Computed values

Compound; Case; Functional; Remark; Harmonic wavenumber [cm-1]
amorphous SiO2 with 4.1 OH per nm²; "band of the bend of OH bonded to Si (mixed with the motion of the slab's own bonds; the 3rd highest in wavenumber of 3 such; one mode per cell) at the reacting site before the step O-H* + Hf(NEtMe)4 → O-Hf(NEtMe)3* + HNEtMe, 1.5 nm² cell"; rev-vdW-DF2; "such values missed their lab check in r2SCAN+rVV10; one small patch, and a learned potential made the glass; less sure, as it couples to atoms that were held"; 818